formula, case, theory, remark, result
H-terminated Ge(111), "neutral Te atom on Ge's site, surface supercell of 1.25 nm²", r2SCAN+rVV10, this method missed its lab check, "segregation energy from layer 8 to the surface layer, negative if favorable 0.64 eV; segregation energy E(L4) − E(L8) 0.04 eV; 8th-to-top-layer segregation energy including loss of the site's H as ½ H2(g), negative if favoured -1.70 eV"
clean GaAs(001)-c(4×4)β, "neutral Si atom on As's site, 1.28 nm² cell", rev-vdW-DF2//r2SCAN+rVV10, r2SCAN+rVV10 missed its lab check, "segregation energy from layer 8 to the surface layer, negative if favorable -0.41 eV; segregation energy from the eighth atomic layer to the second atomic layer (a fourfold site next to two anions) (negative if favourable) -0.41 eV; segregation energy from the eighth atomic layer to the second atomic layer (a threefold site next to one anion) (negative if favourable) 0.04 eV; segregation energy E(L4) − E(L8) 0.14 eV; energy change on moving the substituent from the eighth atomic layer to the sixth (negative if favourable) 0.06 eV"